Computed values

| crystal | system | method | remark | ¹⁷O quadrupolar coupling constant C_Q [MHz] |
|---|---|---|---|---|
| a-InGaZnO4 obtained at a quenching rate of 270 K ps⁻¹ | O atom (bonded to 1 In, 1 Ga and 2 Zn; 3.98 Å from the defect) at interstitial H (charge -1; as a hydroxyl; nearest metals Ga at 2.6 Å, Zn at 2.6 Å, Ga at 2.7 Å, Zn at 2.7 Å and In at 3.0 Å) | LAK on r²SCAN geometries | such values missed their lab check; a learned potential made the glass; it may ionize in a larger cell; metals trap two of the electrons, and in HSE06 such forms are almost never as stable as charge +1; includes a lasting rearrangement of the glass | -3.00 |